Simulation summary

SrSiO3 (Pm-3m) by r2SCAN meta-GGA → κ_L along a at room temperature (BTE, r2SCAN) 17.06 W/m-K, phonon thermal conductivity along b at room temperature from r²SCAN Boltzmann transport calculations 17.06 W/m-K, κ_L,c(300 K) from DFT (r2SCAN) + phonon BTE 17.06 W/m-K, phonon mean free path at 50% cumulative lattice thermal conductivity at room temperature (BTE, r2SCAN) 31.9 nm, isotropic average of the lattice thermal conductivity tensor at room temperature without isotopic disorder (phonon Boltzmann equation, r2SCAN meta-GGA) 17.17 W/m-K, 4-phonon to total scattering rate ratio for heat-carrying modes (phonon BTE, r2SCAN, 300 K) 5.3 %
scheelite-type sodium bismuth tungstate (I-4, No. 82) by r2SCAN meta-GGA → κ_L along a at room temperature (BTE, r2SCAN) 1.35 W/m-K, phonon thermal conductivity along b at room temperature from r²SCAN Boltzmann transport calculations 1.35 W/m-K, κ_L,c(300 K) from DFT (r2SCAN) + phonon BTE 1.13 W/m-K, phonon mean free path at 50% cumulative lattice thermal conductivity at room temperature (BTE, r2SCAN) 5.1 nm, isotropic average of the lattice thermal conductivity tensor at room temperature without isotopic disorder (phonon Boltzmann equation, r2SCAN meta-GGA) 1.28 W/m-K, 4-phonon to total scattering rate ratio for heat-carrying modes (phonon BTE, r2SCAN, 300 K) 12.0 %
PbNd3Sn3TaO14 (P2_1, No. 4) by r2SCAN meta-GGA → κ_L along a at room temperature (BTE, r2SCAN) 1.39 W/m-K, phonon thermal conductivity along b at room temperature from r²SCAN Boltzmann transport calculations 1.55 W/m-K, κ_L,c(300 K) from DFT (r2SCAN) + phonon BTE 1.12 W/m-K, phonon mean free path at 50% cumulative lattice thermal conductivity at room temperature (BTE, r2SCAN) 12.5 nm, isotropic average of the lattice thermal conductivity tensor at room temperature without isotopic disorder (phonon Boltzmann equation, r2SCAN meta-GGA) 1.35 W/m-K, 4-phonon to total scattering rate ratio for heat-carrying modes (phonon BTE, r2SCAN, 300 K) 9.0 %
KNiF5 (P2_1/c, No. 14) by r2SCAN meta-GGA → κ_L along a at room temperature (BTE, r2SCAN) 0.67 W/m-K, phonon thermal conductivity along b at room temperature from r²SCAN Boltzmann transport calculations 1.18 W/m-K, κ_L,c(300 K) from DFT (r2SCAN) + phonon BTE 0.87 W/m-K, phonon mean free path at 50% cumulative lattice thermal conductivity at room temperature (BTE, r2SCAN) 6.7 nm, isotropic average of the lattice thermal conductivity tensor at room temperature without isotopic disorder (phonon Boltzmann equation, r2SCAN meta-GGA) 0.90 W/m-K, 4-phonon to total scattering rate ratio for heat-carrying modes (phonon BTE, r2SCAN, 300 K) 16.0 %
Cu2ZnSnSe2S2 (Fmm2, No. 42) by r2SCAN meta-GGA → κ_L along a at room temperature (BTE, r2SCAN) 7.32 W/m-K, phonon thermal conductivity along b at room temperature from r²SCAN Boltzmann transport calculations 8.19 W/m-K, κ_L,c(300 K) from DFT (r2SCAN) + phonon BTE 6.22 W/m-K, phonon mean free path at 50% cumulative lattice thermal conductivity at room temperature (BTE, r2SCAN) 195.8 nm, isotropic average of the lattice thermal conductivity tensor at room temperature without isotopic disorder (phonon Boltzmann equation, r2SCAN meta-GGA) 7.34 W/m-K, 4-phonon to total scattering rate ratio for heat-carrying modes (phonon BTE, r2SCAN, 300 K) 16.6 %
ZnGa4ON4 (P3m1, No. 156) by r2SCAN meta-GGA → κ_L along a at room temperature (BTE, r2SCAN) 83.72 W/m-K, phonon thermal conductivity along b at room temperature from r²SCAN Boltzmann transport calculations 83.72 W/m-K, κ_L,c(300 K) from DFT (r2SCAN) + phonon BTE 47.01 W/m-K, phonon mean free path at 50% cumulative lattice thermal conductivity at room temperature (BTE, r2SCAN) 191.2 nm, isotropic average of the lattice thermal conductivity tensor at room temperature without isotopic disorder (phonon Boltzmann equation, r2SCAN meta-GGA) 80.75 W/m-K, 4-phonon to total scattering rate ratio for heat-carrying modes (phonon BTE, r2SCAN, 300 K) 5.8 %
Cu2CdSiTe2Se2 (Fmm2, No. 42) by r²SCAN+rVV10 → κ_L along a at room temperature (BTE, r2SCAN) 3.44 W/m-K, phonon thermal conductivity along b at room temperature from r²SCAN Boltzmann transport calculations 3.35 W/m-K, κ_L,c(300 K) from DFT (r2SCAN) + phonon BTE 2.79 W/m-K, phonon mean free path at 50% cumulative lattice thermal conductivity at room temperature (BTE, r2SCAN) 98.9 nm, isotropic average of the lattice thermal conductivity tensor at room temperature without isotopic disorder (phonon Boltzmann equation, r2SCAN meta-GGA) 3.22 W/m-K, 4-phonon to total scattering rate ratio for heat-carrying modes (phonon BTE, r2SCAN, 300 K) 17.1 %
Zn2BiSb3 (P21/c) by r2SCAN meta-GGA → κ_L along a at room temperature (BTE, r2SCAN) 3.37 W/m-K, phonon thermal conductivity along b at room temperature from r²SCAN Boltzmann transport calculations 3.71 W/m-K, κ_L,c(300 K) from DFT (r2SCAN) + phonon BTE 6.11 W/m-K, phonon mean free path at 50% cumulative lattice thermal conductivity at room temperature (BTE, r2SCAN) 108.6 nm, isotropic average of the lattice thermal conductivity tensor at room temperature without isotopic disorder (phonon Boltzmann equation, r2SCAN meta-GGA) 4.37 W/m-K, 4-phonon to total scattering rate ratio for heat-carrying modes (phonon BTE, r2SCAN, 300 K) 12.9 %
orthorhombic CaHfO3 (Pnma) by r2SCAN meta-GGA → κ_L along a at room temperature (BTE, r2SCAN) 4.48 W/m-K, phonon thermal conductivity along b at room temperature from r²SCAN Boltzmann transport calculations 5.07 W/m-K, κ_L,c(300 K) from DFT (r2SCAN) + phonon BTE 5.26 W/m-K, phonon mean free path at 50% cumulative lattice thermal conductivity at room temperature (BTE, r2SCAN) 30.6 nm, isotropic average of the lattice thermal conductivity tensor at room temperature without isotopic disorder (phonon Boltzmann equation, r2SCAN meta-GGA) 4.97 W/m-K, 4-phonon to total scattering rate ratio for heat-carrying modes (phonon BTE, r2SCAN, 300 K) 9.6 %
InAlO3 (P6_3/mmc, No. 194) by r2SCAN meta-GGA → κ_L along a at room temperature (BTE, r2SCAN) 30.14 W/m-K, phonon thermal conductivity along b at room temperature from r²SCAN Boltzmann transport calculations 30.14 W/m-K, κ_L,c(300 K) from DFT (r2SCAN) + phonon BTE 26.21 W/m-K, phonon mean free path at 50% cumulative lattice thermal conductivity at room temperature (BTE, r2SCAN) 103.1 nm, isotropic average of the lattice thermal conductivity tensor at room temperature without isotopic disorder (phonon Boltzmann equation, r2SCAN meta-GGA) 28.88 W/m-K, 4-phonon to total scattering rate ratio for heat-carrying modes (phonon BTE, r2SCAN, 300 K) 2.8 %
Na3HTe (P63/mmc) by r2SCAN meta-GGA → κ_L along a at room temperature (BTE, r2SCAN) 1.05 W/m-K, phonon thermal conductivity along b at room temperature from r²SCAN Boltzmann transport calculations 1.05 W/m-K, κ_L,c(300 K) from DFT (r2SCAN) + phonon BTE 1.66 W/m-K, phonon mean free path at 50% cumulative lattice thermal conductivity at room temperature (BTE, r2SCAN) 4.3 nm, isotropic average of the lattice thermal conductivity tensor at room temperature without isotopic disorder (phonon Boltzmann equation, r2SCAN meta-GGA) 1.26 W/m-K, 4-phonon to total scattering rate ratio for heat-carrying modes (phonon BTE, r2SCAN, 300 K) 14.0 %
cadmium silicon phosphide (I-42d, No. 122) by r2SCAN meta-GGA → κ_L along a at room temperature (BTE, r2SCAN) 13.09 W/m-K, phonon thermal conductivity along b at room temperature from r²SCAN Boltzmann transport calculations 13.09 W/m-K, κ_L,c(300 K) from DFT (r2SCAN) + phonon BTE 12.00 W/m-K, phonon mean free path at 50% cumulative lattice thermal conductivity at room temperature (BTE, r2SCAN) 390.6 nm, isotropic average of the lattice thermal conductivity tensor at room temperature without isotopic disorder (phonon Boltzmann equation, r2SCAN meta-GGA) 13.06 W/m-K, 4-phonon to total scattering rate ratio for heat-carrying modes (phonon BTE, r2SCAN, 300 K) 11.8 %; vs experiment: thermal conductivity 13.6 W/(m K) (chalcopyrite, single crystal)
gallium nitride (P4_2/mnm, No. 136) by r2SCAN meta-GGA → κ_L along a at room temperature (BTE, r2SCAN) 137.93 W/m-K, phonon thermal conductivity along b at room temperature from r²SCAN Boltzmann transport calculations 137.93 W/m-K, κ_L,c(300 K) from DFT (r2SCAN) + phonon BTE 197.92 W/m-K, phonon mean free path at 50% cumulative lattice thermal conductivity at room temperature (BTE, r2SCAN) 756.7 nm, isotropic average of the lattice thermal conductivity tensor at room temperature without isotopic disorder (phonon Boltzmann equation, r2SCAN meta-GGA) 169.94 W/m-K, 4-phonon to total scattering rate ratio for heat-carrying modes (phonon BTE, r2SCAN, 300 K) 4.7 %; vs experiment: GaN (P63mc): thermal conductivity 2 W/(cm K) (single crystal, 1e+18 carriers per cm³, in the basal plane, 298 K, n-type, laser flash), thermal conductivity 200 W/(m K) (along c)
TaOBr2 (C2/m, No. 12) by r²SCAN+rVV10 → κ_L along a at room temperature (BTE, r2SCAN) 13.64 W/m-K, phonon thermal conductivity along b at room temperature from r²SCAN Boltzmann transport calculations 1.05 W/m-K, κ_L,c(300 K) from DFT (r2SCAN) + phonon BTE 11.35 W/m-K, phonon mean free path at 50% cumulative lattice thermal conductivity at room temperature (BTE, r2SCAN) 39.9 nm, isotropic average of the lattice thermal conductivity tensor at room temperature without isotopic disorder (phonon Boltzmann equation, r2SCAN meta-GGA) 9.36 W/m-K, 4-phonon to total scattering rate ratio for heat-carrying modes (phonon BTE, r2SCAN, 300 K) 9.0 %
Ga4GeSb2Se (I-42m, No. 121) by r²SCAN+rVV10 → κ_L along a at room temperature (BTE, r2SCAN) 10.28 W/m-K, phonon thermal conductivity along b at room temperature from r²SCAN Boltzmann transport calculations 10.28 W/m-K, κ_L,c(300 K) from DFT (r2SCAN) + phonon BTE 9.36 W/m-K, phonon mean free path at 50% cumulative lattice thermal conductivity at room temperature (BTE, r2SCAN) 99.8 nm, isotropic average of the lattice thermal conductivity tensor at room temperature without isotopic disorder (phonon Boltzmann equation, r2SCAN meta-GGA) 10.15 W/m-K, 4-phonon to total scattering rate ratio for heat-carrying modes (phonon BTE, r2SCAN, 300 K) 10.7 %
Sc2TeSe2 (Immm, No. 71) by r²SCAN+rVV10 → κ_L along a at room temperature (BTE, r2SCAN) 7.49 W/m-K, phonon thermal conductivity along b at room temperature from r²SCAN Boltzmann transport calculations 7.47 W/m-K, κ_L,c(300 K) from DFT (r2SCAN) + phonon BTE 4.53 W/m-K, phonon mean free path at 50% cumulative lattice thermal conductivity at room temperature (BTE, r2SCAN) 29.2 nm, isotropic average of the lattice thermal conductivity tensor at room temperature without isotopic disorder (phonon Boltzmann equation, r2SCAN meta-GGA) 6.60 W/m-K, 4-phonon to total scattering rate ratio for heat-carrying modes (phonon BTE, r2SCAN, 300 K) 15.0 %
ZnGaSnAs3 (P21) by r²SCAN+rVV10 → κ_L along a at room temperature (BTE, r2SCAN) 16.55 W/m-K, phonon thermal conductivity along b at room temperature from r²SCAN Boltzmann transport calculations 17.00 W/m-K, κ_L,c(300 K) from DFT (r2SCAN) + phonon BTE 16.71 W/m-K, phonon mean free path at 50% cumulative lattice thermal conductivity at room temperature (BTE, r2SCAN) 289.5 nm, isotropic average of the lattice thermal conductivity tensor at room temperature without isotopic disorder (phonon Boltzmann equation, r2SCAN meta-GGA) 16.85 W/m-K, 4-phonon to total scattering rate ratio for heat-carrying modes (phonon BTE, r2SCAN, 300 K) 9.0 %
CuGaGe2P4 (I-42m) by r²SCAN+rVV10 → κ_L along a at room temperature (BTE, r2SCAN) 59.57 W/m-K, phonon thermal conductivity along b at room temperature from r²SCAN Boltzmann transport calculations 59.57 W/m-K, κ_L,c(300 K) from DFT (r2SCAN) + phonon BTE 53.41 W/m-K, phonon mean free path at 50% cumulative lattice thermal conductivity at room temperature (BTE, r2SCAN) 431.2 nm, isotropic average of the lattice thermal conductivity tensor at room temperature without isotopic disorder (phonon Boltzmann equation, r2SCAN meta-GGA) 63.45 W/m-K, 4-phonon to total scattering rate ratio for heat-carrying modes (phonon BTE, r2SCAN, 300 K) 10.8 %
ordered Zr0.5Ti0.5RuRhAl (R-3m, No. 166) by r2SCAN meta-GGA (remark: without scattering by electrons; metallic, and in good metals electrons carry most of the heat; the lattice part leaves out scattering by electrons, so may be too high) → κ_L along a at room temperature (BTE, r2SCAN) 18.75 W/m-K, phonon thermal conductivity along b at room temperature from r²SCAN Boltzmann transport calculations 18.75 W/m-K, κ_L,c(300 K) from DFT (r2SCAN) + phonon BTE 18.92 W/m-K, isotropic average of the lattice thermal conductivity tensor at room temperature without isotopic disorder (phonon Boltzmann equation, r2SCAN meta-GGA) 20.06 W/m-K, r2SCAN Boltzmann-transport lattice thermal conductivity κ_l along the best-conducting direction at room temperature 18.92 W/m-K
TlCu3In6SiTe13 (P1) by r²SCAN+rVV10 → κ_L along a at room temperature (BTE, r2SCAN) 0.38 W/m-K, phonon thermal conductivity along b at room temperature from r²SCAN Boltzmann transport calculations 0.38 W/m-K, κ_L,c(300 K) from DFT (r2SCAN) + phonon BTE 0.33 W/m-K, phonon mean free path at 50% cumulative lattice thermal conductivity at room temperature (BTE, r2SCAN) 23.0 nm, isotropic average of the lattice thermal conductivity tensor at room temperature without isotopic disorder (phonon Boltzmann equation, r2SCAN meta-GGA) 0.37 W/m-K, 4-phonon to total scattering rate ratio for heat-carrying modes (phonon BTE, r2SCAN, 300 K) 24.0 %
ZnGa2GeN4 (Pmn2_1, No. 31) by r2SCAN meta-GGA → κ_L along a at room temperature (BTE, r2SCAN) 89.44 W/m-K, phonon thermal conductivity along b at room temperature from r²SCAN Boltzmann transport calculations 92.52 W/m-K, κ_L,c(300 K) from DFT (r2SCAN) + phonon BTE 97.24 W/m-K, phonon mean free path at 50% cumulative lattice thermal conductivity at room temperature (BTE, r2SCAN) 583.6 nm, isotropic average of the lattice thermal conductivity tensor at room temperature without isotopic disorder (phonon Boltzmann equation, r2SCAN meta-GGA) 101.65 W/m-K, 4-phonon to total scattering rate ratio for heat-carrying modes (phonon BTE, r2SCAN, 300 K) 3.7 %
Co3RhSn3Ge3Te6 (R3, No. 146) by r2SCAN meta-GGA → κ_L along a at room temperature (BTE, r2SCAN) 4.88 W/m-K, phonon thermal conductivity along b at room temperature from r²SCAN Boltzmann transport calculations 4.88 W/m-K, κ_L,c(300 K) from DFT (r2SCAN) + phonon BTE 5.28 W/m-K, phonon mean free path at 50% cumulative lattice thermal conductivity at room temperature (BTE, r2SCAN) 132.0 nm, isotropic average of the lattice thermal conductivity tensor at room temperature without isotopic disorder (phonon Boltzmann equation, r2SCAN meta-GGA) 5.11 W/m-K, 4-phonon to total scattering rate ratio for heat-carrying modes (phonon BTE, r2SCAN, 300 K) 2.9 %
NaSrLaZn3O6 (Pna2_1, No. 33) by r2SCAN meta-GGA → κ_L along a at room temperature (BTE, r2SCAN) 2.52 W/m-K, phonon thermal conductivity along b at room temperature from r²SCAN Boltzmann transport calculations 1.91 W/m-K, κ_L,c(300 K) from DFT (r2SCAN) + phonon BTE 2.15 W/m-K, phonon mean free path at 50% cumulative lattice thermal conductivity at room temperature (BTE, r2SCAN) 22.0 nm, isotropic average of the lattice thermal conductivity tensor at room temperature without isotopic disorder (phonon Boltzmann equation, r2SCAN meta-GGA) 2.20 W/m-K, 4-phonon to total scattering rate ratio for heat-carrying modes (phonon BTE, r2SCAN, 300 K) 12.8 %
PbThMo10Re2Se6S10 (P-1, No. 2) by r2SCAN meta-GGA → κ_L along a at room temperature (BTE, r2SCAN) 1.56 W/m-K, phonon thermal conductivity along b at room temperature from r²SCAN Boltzmann transport calculations 1.41 W/m-K, κ_L,c(300 K) from DFT (r2SCAN) + phonon BTE 1.16 W/m-K, phonon mean free path at 50% cumulative lattice thermal conductivity at room temperature (BTE, r2SCAN) 19.1 nm, isotropic average of the lattice thermal conductivity tensor at room temperature without isotopic disorder (phonon Boltzmann equation, r2SCAN meta-GGA) 1.40 W/m-K, 4-phonon to total scattering rate ratio for heat-carrying modes (phonon BTE, r2SCAN, 300 K) 12.5 %